[r2SCAN] Pd9SnBi2 in P4/mmm: real relative permittivity (n² − k²) at 633 nm = -8.7, imaginary part of the dielectric function at 633 nm = 35
[r2SCAN+rVV10] monoclinic Ba₁₄Cu₂In₄N₇ in P2/m: indium 5p occupation number per atom = 2.5, normalized first moment of the occupied In 5p projected density of states about EF = -1.41 eV, nitrogen 2p occupation number per atom = 4.7, normalized first moment of the occupied N 2p projected density of states about EF = -1.66 eV
[r2SCAN+rVV10] orthorhombic Cl₄CsTl₃ in Cmmm: electron effective mass me* along the c direction = 0.34 mₑ, a-axis electron effective mass = 0.34 mₑ, electron effective mass along the b axis = 1.6 mₑ
[r2SCAN+rVV10] triclinic AsHS₄Tl₂ in P1: enthalpy of formation = -0.26 eV/atom
[HSE06] TlZnP3O9 in Pbcm: computed Eg = 5.70 eV
[r2SCAN+rVV10 shifted to the HSE06 gap] rhombohedral Bi₂Cs₂HgK₂ in R3̄m: computed onset energy in excess of the band gap Eg = 0.71 eV, lowest photon energy with direct absorption coefficient α_dir ≥ 10 μm⁻¹ = 2.03 eV, ideal solar cell efficiency for a 0.5 μm thick absorber with direct absorption only = 16.6 %
[r2SCAN] rhombohedral AgGaPd₂Sc₄ in R3̄m: plasma frequency = 4.46 eV, RMS Fermi velocity = 4.82 ×10⁵ m/s, ρ·λ = 12.5 ×10⁻¹⁶ Ω m², lowest Drude plasma frequency = 4.26 eV, highest plasma frequency ωp in any direction = 4.55 eV, electrical resistivity times electron mean free path (ρ·λ) for transport along the best axis = 12.1 ×10⁻¹⁶ Ω m²
[r2SCAN] Ca3CuAl3Ge2 in P-62m: interband ε2 at 3 eV = 17, interband ε2 at 5 eV = 6.2